Computed values

r2SCAN+rVV10 gives monoclinic (P21/c) HfO2 with La on 6.25% of the cation sites and compensating vacancies on 1.56% of the O sites, with the dopants filling adjacent cation planes in turn, normal to the polar phase's c axis (stress-free, Hf30La2O63 cell) a Z*(La), mean of 4.31 e, a Z*(Hf), mean of 5.12 e and a Z*(O), mean of -2.57 e.